Relaxed structures from a DFT study of the reaction O-H* + ZrCl4 → O-ZrCl3* + HCl (first ligand exchange) on chlorinated α-Al2O3(0001), with 5.1 terminal Cl and 5.1 bridging OH per nm²

They can include metastable forms, forms that only their symmetry keeps from distorting, and reference structures, such as a clean host or a free molecule. Many lattices were held, and may come from another functional. Learned potentials proposed many of the starting structures, and made any amorphous part.

A slab (56 Al, 18 Cl, 14 H, 84 O and 1 Zr atoms), relaxed in r2SCAN+rVV10 with the first 49 atoms held:
173
Lattice="12.5758 0 0 -6.2879 10.891 0 0 0 30" pbc="T T F"
Cl 7.958 1.451 6
Cl 3.473 2.996 6
Cl -1.035 4.543 6
Cl 7.07 6.114 6
Cl 2.557 7.667 6
Cl -1.926 9.218 6
Cl 6.163 10.778 6
H 1.761 1.189 7.833
H 9.84 2.75 7.829
H 5.354 4.301 7.833
H 0.86 5.86 7.831
H -3.632 7.416 7.831
H 4.453 8.972 7.831
H -0.038 10.528 7.832
Al 7.937 1.525 8.087
Al 3.446 3.079 8.087
Al -1.046 4.635 8.087
Al 7.04 6.192 8.087
Al 2.547 7.748 8.087
Al -1.944 9.303 8.087
Al 6.141 10.86 8.087
O 1.212 1.088 8.631
O 9.296 2.645 8.631
O 4.805 4.2 8.631
O 0.312 5.756 8.629
O -4.177 7.312 8.631
O 3.905 8.868 8.629
O -0.585 10.424 8.63
O 10.987 0.624 8.8
O 3.785 1.535 8.829
O 6.496 2.179 8.801
O -0.706 3.09 8.828
O 2.005 3.735 8.8
O 7.377 4.646 8.828
O -2.487 5.291 8.801
O 2.886 6.202 8.827
O 5.598 6.847 8.8
O -1.605 7.758 8.828
O 1.106 8.403 8.801
O 6.479 9.314 8.828
O -3.385 9.959 8.801
O 1.988 10.87 8.827
Al 5.338 1.126 9.641
Al 0.847 2.682 9.64
Al 8.931 4.238 9.641
Al 4.44 5.794 9.639
Al -0.051 7.349 9.64
Al -4.543 8.906 9.64
Al 3.542 10.462 9.64
Al 2.735 0.52 9.985
Al 10.819 2.075 9.981
Al 6.325 3.633 9.983
Al 1.836 5.189 9.985
Al -2.657 6.744 9.982
Al 5.428 8.299 9.984
Al 0.938 9.855 9.985
O 4.31 0.077 10.882
O 6.742 0.546 10.908
O 9.61 0.963 10.918
O -0.182 1.634 10.875
O 2.255 2.103 10.91
O 5.117 2.52 10.92
O 7.898 3.192 10.873
O 10.337 3.657 10.9
O 0.627 4.076 10.919
O 3.407 4.75 10.882
O 5.843 5.214 10.909
O 8.708 5.633 10.917
O -1.08 6.306 10.874
O 1.359 6.774 10.916
O 4.217 7.185 10.926
O 7.003 7.858 10.876
O -3.135 8.325 10.911
O -0.267 8.744 10.925
O 2.51 9.414 10.88
O 4.947 9.881 10.908
O -4.761 10.299 10.92
Al 12.562 0.002 11.733
Al 8.07 1.56 11.726
Al 3.58 3.116 11.736
Al -0.915 4.671 11.721
Al 7.169 6.227 11.733
Al 2.682 7.788 11.747
Al -1.808 9.335 11.74
Al 5.406 1.026 12.242
Al 0.917 2.585 12.239
Al 8.995 4.142 12.231
Al 4.501 5.7 12.244
Al 0.022 7.255 12.242
Al -4.472 8.811 12.238
Al 3.608 10.367 12.241
O 8.349 0.07 13.043
O -0.626 3.176 13.047
O 7.457 4.741 13.048
O -2.253 5.152 13.04
O 6.565 9.405 13.045
O 11.226 0.49 13.062
O 1.088 0.954 13.095
O 3.868 1.625 13.054
O 6.726 2.047 13.061
O 9.165 2.515 13.081
O 2.239 3.601 13.068
O 4.675 4.067 13.099
O 0.196 5.621 13.092
O 2.962 6.296 13.081
O 5.831 6.713 13.066
O 8.273 7.178 13.094
O -1.514 7.857 13.053
O 1.339 8.266 13.094
O 3.778 8.729 13.095
O -3.145 9.823 13.065
O -0.705 10.287 13.115
Al 2.659 0.514 13.995
Al 10.736 2.071 13.994
Al 6.249 3.628 13.996
Al 1.755 5.182 14.013
Al -2.726 6.734 13.978
Al 5.353 8.292 13.989
Al 0.872 9.854 14.022
Al 8.125 1.474 14.308
Al 3.642 3.02 14.329
Al -0.85 4.57 14.304
Al 7.244 6.133 14.329
Al -1.739 9.246 14.338
Al -6.226 10.802 14.327
Al 2.747 7.699 14.356
O 9.671 1.066 15.107
O 0.693 4.167 15.146
O 8.797 5.717 15.145
O -4.675 10.382 15.146
O 6.981 0.423 15.177
O 2.483 1.969 15.173
O 5.193 2.612 15.156
O -2.005 3.53 15.166
O 6.083 5.082 15.171
O -1.23 6.172 15.246
O 1.576 6.655 15.237
O 4.302 7.274 15.167
O -2.896 8.188 15.173
O -0.19 8.841 15.205
O 5.192 9.737 15.153
O 7.761 3.063 15.326
O 3.268 4.613 15.35
O 6.879 7.722 15.346
O 2.423 9.321 15.35
O -0.312 1.485 15.373
O -2.112 10.839 15.351
Al 5.535 1.066 15.89
Al 1.036 2.621 15.888
Al 9.125 4.168 15.887
Al 4.64 5.721 15.892
Al 0.099 7.276 15.906
Al -4.338 8.839 15.889
Al 3.787 10.453 15.876
H -1.792 6.069 16.038
H 7.227 2.954 16.134
H 6.324 7.618 16.14
H -2.665 10.734 16.147
H 11.764 1.3 16.204
H 2.753 4.469 16.166
H 1.935 9.13 16.184
Cl 10.55 0.095 17.859
Cl -0.738 6.984 17.905
Cl 5.546 1.095 17.981
Cl 1.127 2.791 17.97
Cl 9.04 4.194 17.972
Cl 4.657 5.705 17.981
Cl -4.345 8.933 17.975
Cl 2.137 8.359 18.121
Zr 0.732 7.988 20.081
Cl -1.226 9.165 20.498
Cl 0.632 5.807 20.862
Cl 2.209 8.992 21.559

A slab (56 Al, 18 Cl, 14 H, 84 O and 1 Zr atoms), relaxed in r2SCAN+rVV10 with the first 49 atoms held:
173
Lattice="12.5758 0 0 -6.2879 10.891 0 0 0 30" pbc="T T F"
Cl 7.958 1.451 6
Cl 3.473 2.996 6
Cl -1.035 4.543 6
Cl 7.07 6.114 6
Cl 2.557 7.667 6
Cl -1.926 9.218 6
Cl 6.163 10.778 6
H 1.761 1.189 7.833
H 9.84 2.75 7.829
H 5.354 4.301 7.833
H 0.86 5.86 7.831
H -3.632 7.416 7.831
H 4.453 8.972 7.831
H -0.038 10.528 7.832
Al 7.937 1.525 8.087
Al 3.446 3.079 8.087
Al -1.046 4.635 8.087
Al 7.04 6.192 8.087
Al 2.547 7.748 8.087
Al -1.944 9.303 8.087
Al 6.141 10.86 8.087
O 1.212 1.088 8.631
O 9.296 2.645 8.631
O 4.805 4.2 8.631
O 0.312 5.756 8.629
O -4.177 7.312 8.631
O 3.905 8.868 8.629
O -0.585 10.424 8.63
O 10.987 0.624 8.8
O 3.785 1.535 8.829
O 6.496 2.179 8.801
O -0.706 3.09 8.828
O 2.005 3.735 8.8
O 7.377 4.646 8.828
O -2.487 5.291 8.801
O 2.886 6.202 8.827
O 5.598 6.847 8.8
O -1.605 7.758 8.828
O 1.106 8.403 8.801
O 6.479 9.314 8.828
O -3.385 9.959 8.801
O 1.988 10.87 8.827
Al 5.338 1.126 9.641
Al 0.847 2.682 9.64
Al 8.931 4.238 9.641
Al 4.44 5.794 9.639
Al -0.051 7.349 9.64
Al -4.543 8.906 9.64
Al 3.542 10.462 9.64
Al 2.733 0.521 9.982
Al 10.818 2.078 9.984
Al 6.327 3.631 9.984
Al 1.836 5.187 9.984
Al -2.655 6.743 9.985
Al 5.43 8.298 9.983
Al 0.937 9.855 9.983
O 4.306 0.079 10.876
O 6.744 0.544 10.904
O 9.608 0.964 10.92
O -0.186 1.638 10.878
O 2.251 2.102 10.907
O 5.118 2.519 10.918
O 7.903 3.194 10.876
O 10.341 3.663 10.916
O 0.626 4.075 10.924
O 3.412 4.745 10.874
O 5.849 5.213 10.911
O 8.715 5.633 10.927
O -1.083 6.303 10.881
O 1.353 6.77 10.908
O 4.223 7.188 10.917
O 7.005 7.856 10.881
O -3.138 8.325 10.91
O -0.272 8.742 10.922
O 2.512 9.415 10.875
O 4.948 9.883 10.907
O -4.763 10.299 10.919
Al 12.562 0.005 11.728
Al 8.067 1.561 11.729
Al 3.579 3.113 11.732
Al -0.909 4.675 11.747
Al 7.174 6.222 11.741
Al 2.681 7.782 11.73
Al -1.811 9.339 11.731
Al 5.406 1.028 12.236
Al 0.91 2.59 12.239
Al 9.004 4.143 12.243
Al 4.512 5.695 12.237
Al 0.014 7.258 12.244
Al -4.475 8.805 12.237
Al 3.608 10.368 12.237
O 3.865 1.628 13.045
O 6.73 2.038 13.049
O 2.974 6.294 13.039
O 6.563 9.404 13.047
O 8.356 0.063 13.055
O 11.222 0.492 13.063
O 1.082 0.957 13.091
O 9.176 2.509 13.093
O -0.627 3.188 13.068
O 2.241 3.601 13.06
O 4.682 4.065 13.097
O 7.467 4.743 13.057
O -2.252 5.16 13.089
O 0.183 5.621 13.095
O 5.84 6.712 13.066
O 8.274 7.179 13.12
O -1.533 7.847 13.055
O 1.343 8.271 13.065
O 3.781 8.733 13.087
O -3.154 9.821 13.062
O -0.714 10.29 13.092
Al 2.658 0.519 13.984
Al 10.741 2.077 14.007
Al 6.258 3.617 13.998
Al 1.762 5.18 13.979
Al -2.728 6.738 14.011
Al 5.35 8.295 13.977
Al 0.858 9.847 14.013
Al 8.136 1.457 14.316
Al 3.649 3.021 14.328
Al 7.247 6.125 14.344
Al 2.758 7.69 14.321
Al -1.753 9.248 14.32
Al 6.332 10.807 14.317
Al -0.842 4.594 14.357
O 9.684 1.052 15.146
O 5.196 2.603 15.15
O 1.599 6.621 15.137
O 4.312 7.272 15.139
O -0.214 8.838 15.134
O -4.691 10.395 15.135
O 6.978 0.418 15.18
O 2.486 1.968 15.167
O -1.999 3.538 15.209
O 0.715 4.163 15.151
O 6.083 5.077 15.178
O 8.803 5.716 15.192
O -2.905 8.198 15.196
O 5.185 9.742 15.159
O -0.32 1.501 15.35
O 7.748 3.059 15.263
O 3.283 4.608 15.343
O -2.125 10.843 15.317
O -1.159 6.201 15.396
O 6.88 7.717 15.379
O 2.39 9.261 15.369
Al 5.528 1.057 15.89
Al 1.046 2.616 15.886
Al 9.104 4.144 15.905
Al 4.637 5.726 15.886
Al 0.214 7.334 15.899
Al -4.358 8.856 15.862
Al 3.742 10.395 15.886
H 7.258 2.946 16.101
H 2.725 4.506 16.136
H 6.281 7.633 16.143
H -2.665 10.758 16.125
H 11.721 1.372 16.156
H -1.758 6.151 16.173
H 1.92 9.043 16.214
Cl 0.894 7.845 17.839
Cl 8.709 3.773 17.94
Cl 5.369 1.05 17.973
Cl 1.062 2.7 17.974
Cl 4.617 5.823 17.97
Cl -4.486 9.207 17.963
Cl 3.899 10.525 17.965
Cl -2.22 6.666 18.211
Zr -3.334 7.555 20.14
Cl 6.984 7.111 20.458
Cl -2.668 9.672 20.824
Cl -2.356 6.189 21.732

A slab (56 Al, 18 Cl, 14 H, 84 O and 1 Zr atoms), relaxed in r2SCAN+rVV10 with the first 49 atoms held:
173
Lattice="12.5758 0 0 -6.2879 10.891 0 0 0 30" pbc="T T F"
Cl 7.958 1.451 6
Cl 3.473 2.996 6
Cl -1.035 4.543 6
Cl 7.07 6.114 6
Cl 2.557 7.667 6
Cl -1.926 9.218 6
Cl 6.163 10.778 6.001
H 1.761 1.189 7.833
H 9.84 2.75 7.829
H 5.354 4.301 7.833
H 0.86 5.86 7.831
H -3.632 7.416 7.831
H 4.453 8.972 7.831
H -0.038 10.528 7.832
Al 7.937 1.525 8.087
Al 3.446 3.079 8.087
Al -1.046 4.635 8.087
Al 7.04 6.192 8.087
Al 2.547 7.748 8.087
Al -1.944 9.303 8.087
Al 6.141 10.86 8.087
O 1.212 1.088 8.631
O 9.296 2.645 8.631
O 4.805 4.2 8.631
O 0.312 5.756 8.629
O -4.177 7.312 8.631
O 3.905 8.868 8.629
O -0.585 10.424 8.63
O 10.987 0.624 8.8
O 3.785 1.535 8.829
O 6.496 2.179 8.801
O -0.706 3.09 8.828
O 2.005 3.735 8.8
O 7.378 4.646 8.828
O -2.487 5.291 8.801
O 2.886 6.202 8.827
O 5.598 6.847 8.8
O -1.605 7.758 8.828
O 1.106 8.403 8.801
O 6.479 9.314 8.828
O -3.385 9.958 8.801
O 1.988 10.87 8.827
Al 5.338 1.126 9.641
Al 0.847 2.682 9.64
Al 8.931 4.238 9.641
Al 4.44 5.794 9.639
Al -0.051 7.35 9.64
Al -4.543 8.906 9.64
Al 3.542 10.462 9.64
Al 2.735 0.52 9.986
Al 10.819 2.076 9.983
Al 6.327 3.631 9.983
Al 1.834 5.188 9.982
Al -2.656 6.745 9.985
Al 5.428 8.299 9.982
Al 0.937 9.856 9.984
O 4.305 0.079 10.882
O 6.743 0.547 10.909
O 9.612 0.965 10.917
O -0.18 1.633 10.881
O 2.252 2.101 10.911
O 5.117 2.518 10.922
O 7.902 3.191 10.876
O 10.338 3.659 10.908
O 0.627 4.076 10.919
O 3.408 4.747 10.875
O 5.845 5.212 10.902
O 8.71 5.632 10.92
O -1.084 6.305 10.879
O 1.353 6.77 10.907
O 4.218 7.187 10.917
O 7.005 7.86 10.875
O -3.133 8.331 10.917
O -0.273 8.742 10.925
O 2.513 9.414 10.874
O 4.95 9.881 10.909
O -4.759 10.299 10.926
Al 12.564 0 11.738
Al 8.071 1.558 11.732
Al 3.578 3.116 11.734
Al -0.911 4.672 11.732
Al 7.169 6.227 11.724
Al 2.679 7.782 11.731
Al -1.808 9.343 11.746
Al 5.404 1.035 12.244
Al 0.916 2.58 12.242
Al 9 4.142 12.239
Al 4.504 5.694 12.234
Al 0.011 7.257 12.24
Al -4.469 8.811 12.241
Al 3.614 10.366 12.235
O 8.364 0.071 13.039
O -0.623 3.181 13.048
O 2.966 6.295 13.048
O 5.832 6.707 13.044
O 11.228 0.487 13.063
O 1.092 0.95 13.118
O 3.857 1.623 13.057
O 6.734 2.048 13.065
O 9.174 2.509 13.092
O 2.237 3.599 13.063
O 4.674 4.067 13.091
O 7.457 4.731 13.051
O -2.251 5.159 13.064
O 0.185 5.626 13.094
O 8.279 7.18 13.096
O -1.527 7.854 13.071
O 1.343 8.267 13.061
O 3.781 8.733 13.094
O 6.568 9.41 13.054
O -3.152 9.825 13.096
O -0.713 10.287 13.092
Al 2.664 0.517 14.028
Al 10.746 2.07 13.991
Al 6.245 3.623 14.006
Al 1.758 5.185 13.99
Al -2.731 6.739 14.007
Al 5.355 8.288 13.981
Al 0.866 9.849 13.978
Al 8.15 1.469 14.323
Al 3.631 3.024 14.323
Al -0.849 4.578 14.323
Al 7.235 6.124 14.307
Al 2.75 7.689 14.329
Al -6.233 10.798 14.338
Al -1.736 9.261 14.352
O 6.991 0.399 15.138
O 9.698 1.047 15.143
O 5.177 2.616 15.128
O 0.704 4.17 15.137
O 8.781 5.725 15.144
O 4.303 7.272 15.146
O 2.479 1.977 15.197
O -2.006 3.524 15.166
O 6.08 5.086 15.173
O 1.59 6.638 15.176
O -2.891 8.207 15.221
O -0.18 8.831 15.15
O 5.186 9.742 15.173
O -4.686 10.38 15.204
O -0.316 1.5 15.348
O 3.269 4.618 15.331
O -1.218 6.165 15.349
O 6.846 7.73 15.261
O 2.389 9.279 15.344
O 7.779 3.04 15.374
O -2.061 10.863 15.378
Al 5.596 1.107 15.886
Al 1.027 2.634 15.896
Al 9.127 4.18 15.889
Al 4.632 5.724 15.888
Al 0.144 7.283 15.887
Al -4.372 8.808 15.882
Al 3.744 10.396 15.889
H 11.699 1.406 16.14
H 2.723 4.52 16.133
H 6.3 7.618 16.061
H 1.823 9.18 16.131
H 7.295 2.835 16.212
H -1.739 6.025 16.164
H -2.602 10.753 16.199
Cl 6.19 1.593 17.854
Cl 7.782 8.245 17.928
Cl 0.875 2.809 17.974
Cl 9.246 4.358 17.967
Cl 4.55 5.764 17.974
Cl 0.093 7.37 17.975
Cl 3.765 10.481 17.975
Cl 3.156 0.162 18.165
Zr -3.782 9.768 20.113
Cl -2.721 7.762 20.61
Cl 6.558 9.812 20.734
Cl 3.463 0.316 21.656

A slab (56 Al, 17 Cl, 13 H, 84 O and 1 Zr atoms), relaxed in r2SCAN+rVV10 with the first 49 atoms held:
171
Lattice="12.5758 0 0 -6.2879 10.891 0 0 0 30" pbc="T T F"
Cl 7.958 1.451 6
Cl 3.473 2.996 6
Cl -1.035 4.543 6
Cl 7.07 6.114 6
Cl 2.557 7.667 6
Cl -1.926 9.218 6
Cl 6.163 10.778 6
H 1.761 1.189 7.833
H 9.84 2.75 7.829
H 5.354 4.301 7.833
H 0.86 5.86 7.831
H -3.632 7.416 7.831
H 4.453 8.972 7.831
H -0.038 10.528 7.832
Al 7.937 1.525 8.087
Al 3.446 3.079 8.087
Al -1.046 4.635 8.087
Al 7.04 6.192 8.087
Al 2.547 7.748 8.087
Al -1.944 9.303 8.087
Al 6.141 10.86 8.087
O 1.212 1.088 8.631
O 9.296 2.645 8.631
O 4.805 4.2 8.631
O 0.312 5.756 8.629
O -4.177 7.312 8.631
O 3.905 8.868 8.629
O -0.585 10.424 8.63
O 10.987 0.624 8.8
O 3.785 1.535 8.829
O 6.496 2.179 8.801
O -0.706 3.09 8.828
O 2.005 3.735 8.8
O 7.377 4.646 8.828
O -2.487 5.291 8.801
O 2.886 6.202 8.827
O 5.598 6.847 8.8
O -1.605 7.758 8.828
O 1.106 8.403 8.801
O 6.479 9.314 8.828
O -3.385 9.959 8.801
O 1.988 10.87 8.827
Al 5.338 1.126 9.641
Al 0.847 2.682 9.64
Al 8.931 4.238 9.641
Al 4.44 5.794 9.639
Al -0.051 7.349 9.64
Al -4.543 8.906 9.64
Al 3.542 10.462 9.64
Al 2.734 0.52 9.984
Al 10.819 2.076 9.98
Al 6.326 3.633 9.983
Al 1.835 5.187 9.979
Al -2.656 6.746 9.99
Al 5.432 8.298 9.984
Al 0.934 9.856 9.983
O 4.303 0.08 10.884
O 6.741 0.547 10.909
O 9.606 0.967 10.913
O -0.18 1.635 10.867
O 2.256 2.104 10.902
O 5.12 2.519 10.921
O 7.897 3.198 10.883
O 10.336 3.661 10.91
O 0.629 4.08 10.914
O 3.414 4.747 10.869
O 5.857 5.213 10.916
O 8.709 5.631 10.932
O -1.09 6.304 10.891
O 1.348 6.769 10.899
O 4.223 7.185 10.912
O 7.011 7.855 10.887
O -3.133 8.325 10.927
O -0.283 8.738 10.931
O 2.507 9.414 10.87
O 4.946 9.881 10.899
O -4.753 10.298 10.921
Al 12.567 0.002 11.724
Al 8.069 1.56 11.73
Al 3.579 3.117 11.724
Al -0.908 4.662 11.745
Al 2.675 7.779 11.719
Al 7.177 6.227 11.753
Al -1.814 9.349 11.756
Al 5.406 1.032 12.244
Al 0.916 2.585 12.23
Al 8.998 4.144 12.238
Al 4.514 5.703 12.23
Al -0.004 7.258 12.234
Al 3.609 10.363 12.23
Al -4.47 8.801 12.262
O 8.354 0.069 13.036
O 11.224 0.501 13.031
O -0.614 3.198 13.034
O 2.245 3.599 13.046
O 2.972 6.294 13.028
O 6.556 9.419 13.028
O 1.091 0.962 13.085
O 3.866 1.625 13.055
O 6.734 2.056 13.068
O 9.165 2.511 13.092
O 4.684 4.075 13.087
O 7.486 4.75 13.108
O -2.268 5.152 13.084
O 0.187 5.632 13.091
O 5.841 6.714 13.06
O 8.297 7.174 13.149
O -1.549 7.849 13.108
O 1.325 8.26 13.054
O 3.774 8.722 13.066
O -3.151 9.802 13.111
O -0.725 10.284 13.092
Al 2.656 0.529 14.016
Al 10.76 2.061 13.959
Al 6.244 3.648 13.998
Al 1.773 5.169 13.965
Al 5.356 8.311 13.978
Al 0.844 9.841 13.981
Al -2.702 6.705 14.054
Al 8.14 1.454 14.315
Al 3.648 3.028 14.317
Al 2.76 7.69 14.3
Al -6.236 10.806 14.313
Al -0.85 4.624 14.354
Al 7.229 6.187 14.371
Al -1.8 9.244 14.377
O 6.978 0.404 15.149
O 9.691 1.063 15.137
O 5.2 2.626 15.132
O -1.977 3.487 15.118
O 0.708 4.181 15.14
O 1.624 6.617 15.143
O 4.301 7.285 15.143
O -0.223 8.823 15.148
O 5.114 9.782 15.1
O -4.676 10.417 15.118
O 2.492 1.994 15.182
O 6.081 5.104 15.201
O -0.306 1.501 15.317
O 3.277 4.618 15.296
O 8.787 5.733 15.276
O 6.834 7.819 15.278
O 2.347 9.27 15.281
O 7.778 3.039 15.402
O -1.304 6.18 15.368
O -2.984 8.174 15.394
O -2.086 10.849 15.352
Al 0.113 7.204 15.691
Al 9.172 4.108 15.806
Al 5.553 1.084 15.866
Al 1.034 2.63 15.88
Al 4.615 5.739 15.894
Al 3.692 10.397 15.876
H 6.239 7.721 16.047
H 11.762 1.345 16.133
H 2.744 4.512 16.107
H 1.826 9.164 16.099
H 7.219 2.9 16.193
Al -4.541 9.041 16.18
H -2.525 10.595 16.204
Zr -2.575 6.87 17.33
Cl 6.607 9.747 17.692
Cl 7.666 6.829 17.836
Cl 0.067 7.285 17.825
Cl 5.8 1.371 17.927
Cl 9.686 4.237 17.878
Cl -2.818 9.397 17.864
Cl 3.256 10.418 17.927
Cl 0.931 2.741 17.964
Cl 4.325 5.686 17.966
Cl -2.305 6.769 19.689

A slab (56 Al, 17 Cl, 13 H, 84 O and 1 Zr atoms), relaxed in r2SCAN+rVV10 with the first 49 atoms held:
171
Lattice="12.5758 0 0 -6.2879 10.891 0 0 0 30" pbc="T T F"
Cl 7.958 1.451 6
Cl 3.473 2.996 6
Cl -1.035 4.543 6
Cl 7.07 6.114 6
Cl 2.557 7.667 6
Cl -1.926 9.218 6
Cl 6.163 10.778 6
H 1.761 1.189 7.833
H 9.84 2.75 7.829
H 5.354 4.301 7.833
H 0.86 5.86 7.831
H -3.632 7.416 7.831
H 4.453 8.972 7.831
H -0.038 10.528 7.832
Al 7.937 1.525 8.087
Al 3.446 3.079 8.087
Al -1.046 4.635 8.087
Al 7.04 6.192 8.087
Al 2.547 7.748 8.087
Al -1.944 9.303 8.087
Al 6.141 10.86 8.087
O 1.212 1.088 8.631
O 9.296 2.645 8.631
O 4.805 4.2 8.631
O 0.312 5.756 8.629
O -4.177 7.312 8.631
O 3.905 8.868 8.629
O -0.585 10.424 8.63
O 10.987 0.624 8.8
O 3.785 1.535 8.829
O 6.496 2.179 8.801
O -0.706 3.09 8.828
O 2.005 3.735 8.8
O 7.377 4.646 8.828
O -2.487 5.291 8.801
O 2.886 6.202 8.827
O 5.598 6.847 8.8
O -1.605 7.758 8.828
O 1.106 8.403 8.801
O 6.479 9.314 8.828
O -3.385 9.959 8.801
O 1.988 10.87 8.827
Al 5.338 1.126 9.641
Al 0.847 2.682 9.64
Al 8.931 4.238 9.641
Al 4.44 5.794 9.639
Al -0.051 7.349 9.64
Al -4.543 8.906 9.64
Al 3.542 10.462 9.64
Al 2.741 0.516 9.989
Al 10.813 2.079 9.977
Al 6.328 3.631 9.983
Al 1.836 5.189 9.979
Al -2.655 6.748 9.988
Al 5.43 8.298 9.979
Al 0.934 9.853 9.989
O 4.315 0.069 10.899
O 6.744 0.538 10.92
O 9.603 0.963 10.921
O -0.191 1.639 10.864
O 2.253 2.103 10.903
O 5.121 2.516 10.918
O 7.9 3.191 10.876
O 10.336 3.66 10.909
O 0.625 4.076 10.92
O 3.413 4.743 10.865
O 5.851 5.215 10.908
O 8.714 5.634 10.921
O -1.085 6.309 10.882
O 1.352 6.77 10.905
O 4.226 7.19 10.911
O 7.008 7.858 10.873
O -3.131 8.33 10.929
O -0.274 8.746 10.941
O 2.51 9.414 10.875
O 4.943 9.883 10.899
O -4.759 10.301 10.919
Al 12.552 0.006 11.706
Al 8.068 1.561 11.738
Al 3.584 3.114 11.719
Al -0.918 4.68 11.738
Al 7.179 6.229 11.736
Al 2.682 7.778 11.723
Al -1.807 9.327 11.799
Al 0.899 2.602 12.218
Al 9.003 4.142 12.24
Al 4.521 5.697 12.228
Al -4.469 8.812 12.242
Al 3.594 10.365 12.236
Al 5.411 1.009 12.251
Al 0.017 7.262 12.254
O 1.052 0.974 13.05
O 3.864 1.61 13.046
O -0.634 3.183 13.048
O 2.247 3.594 13.049
O 7.464 4.74 13.046
O 2.985 6.292 13.01
O 6.552 9.405 13.026
O 8.35 0.059 13.072
O 11.208 0.49 13.052
O 6.733 2.034 13.059
O 9.164 2.508 13.097
O 4.678 4.063 13.083
O -2.252 5.158 13.069
O 0.183 5.61 13.08
O 5.844 6.713 13.062
O 8.275 7.181 13.107
O -1.511 7.864 13.095
O 1.352 8.275 13.063
O 3.783 8.733 13.084
O -3.144 9.839 13.097
O -0.709 10.287 13.192
Al 2.597 0.534 13.916
Al 1.768 5.175 13.942
Al 10.733 2.074 13.998
Al 6.256 3.622 13.973
Al -2.721 6.738 14.003
Al 5.354 8.292 13.973
Al 0.882 9.819 14.055
Al 8.127 1.453 14.336
Al 3.644 3.026 14.318
Al -0.834 4.57 14.339
Al 7.251 6.129 14.337
Al 2.766 7.687 14.305
Al 6.301 10.814 14.284
Al -1.694 9.245 14.487
O 9.684 1.048 15.146
O 2.517 1.933 15.147
O 5.196 2.585 15.097
O 0.736 4.134 15.128
O 1.629 6.598 15.072
O 4.313 7.27 15.127
O 5.187 9.738 15.149
O -4.711 10.431 15.056
O 6.977 0.415 15.224
O -1.999 3.521 15.181
O 6.083 5.067 15.157
O 8.801 5.708 15.158
O -2.934 8.174 15.186
O -0.121 8.703 15.235
O -0.321 1.499 15.323
O 7.761 3.055 15.318
O 3.305 4.6 15.375
O -1.188 6.149 15.362
O 6.895 7.729 15.382
O 2.402 9.277 15.38
Al 5.463 1.038 15.839
Al -4.359 8.927 15.801
O -1.947 10.556 15.834
Al 1.069 2.585 15.873
Al 9.126 4.158 15.891
Al 4.653 5.735 15.887
Al 3.764 10.404 15.893
Al 0.256 7.136 15.981
H 11.741 1.368 16.144
H 7.212 2.954 16.116
H 2.666 4.578 16.114
H -1.761 6.082 16.151
H 6.318 7.617 16.161
H 1.822 9.191 16.167
Cl 5.206 1.621 17.927
Cl 0.929 6.396 17.86
Cl -4.525 9.489 17.873
Cl 1.047 2.544 17.961
Cl 9.01 4.113 17.977
Cl 4.858 5.944 17.958
Zr -1.803 9.911 17.997
Cl 4.015 10.607 17.959
Cl -2 7.528 18.074
Cl 0.564 9.701 18.177
Cl -2.345 10.449 20.192
